Crystal & Space group & Case & Method & Remark & Result & measured \\
\hline
2H-gallium monophosphide & - & (10$\bar{1}$0) surface plane, 6.6 Å thick film & PBEsol+SOC & - & ionization potential (IP) 5.37 eV & GaP (F-43m): ionisation energy 6.05 eV \\
ordered AlAs$_{0.25}$P$_{0.75}$ & P$\bar{4}$3m & - & PBE & doubtful: it includes the strain energy of another functional's geometry & ΔH$_{mix}$ relative to AlAs (F$\bar{4}$3m) and AlP (F$\bar{4}$3m) 5.839 meV/atom & - \\
wurtzite GaN & P63mc & (10-10) surface, 8.3 Å film & LDA & doubtful: it includes the strain energy of another functional's geometry & γ$_{surf}$ 1.90 J/m² & - \\
PbSrTi2O6 & P4mm & Bi substituting for Sr, 1 in 4 & PBE & doubtful: the moment doesn't fit the electron count, so bands are partly filled on this k-mesh & M$_{tot}$ per cell 0.555 Bohr magnetons; largest local magnetic moment (spin contribution) 0.074 Bohr magnetons & - \\
CuPt-ordered GaP$_{0.5}$As$_{0.5}$ & - & - & LDA & - & a-axis lattice constant 3.886 angstrom; unit-cell edge length c 19.04 angstrom; density ρ 4.907 g/cm^3; mean NN distance 2.358 angstrom; shortest interatomic distance d$_{min}$ 2.335 angstrom & - \\
BiY$_{3}$O$_{4}$SeS & Amm2 & - & PBE & doubtful: it includes the strain energy of another functional's geometry & enthalpy of formation -2.53 eV/atom & - \\
ordered SrNiSi$_{0.5}$Ge$_{0.5}$ & Pmm2 & - & rev-vdW-DF2 & - & density of states within about 0.4 eV of the Fermi energy 0.813 states/eV per atom & - \\
beta-elemental tin & - & (100) surface plane, 5.9 Å thick film & PBE & - & γ$_{surf}$ 0.34 J/m² & Sn (I41/amd): mean surface energy 0.68 J/m² (polycrystal) \\
moly disulfide & - & two-dimensional (2D) nanosheet & PBEsol & - & a-axis lattice constant 3.140 angstrom; mean NN distance 2.391 angstrom; height difference Δz between the highest and lowest atoms 3.119 angstrom; mean bond length at the Mo site for 6-fold coordination 2.391 angstrom & - \\
FeAsCl & Pmn2$_{1}$ & neutral As vacancy defect, 24-atom supercell, elemental reference states & PBEsol & - & ΔE$_{f}$ 2.65 eV & - \\
In$_{3}$PSb$_{2}$ & P3m1 & - & SCAN & - & density of states within about 0.4 eV of the Fermi energy 0.063 states/eV per atom & - \\
YSiGeTaO$_{8}$ & I$\bar{4}$ & - & SevenNet-0 (machine-learned potential) & - & elastic tensor component C$_{44}$ 38.86 GPa; max. Γ phonon freq. (computed cell) 812.9 cm^-1; ΔH$_{mix}$ relative to YGe$_{2}$TaO$_{8}$ (I$\bar{4}$) and YSi$_{2}$TaO$_{8}$ (I$\bar{4}$) -2.146 meV/atom; Poisson's ratio (Voigt–Reuss–Hill average) 0.357; aggregate compressional wave velocity V$_{P}$ 6.323 km/s; polycrystalline transverse sound velocity 2.984 km/s & - \\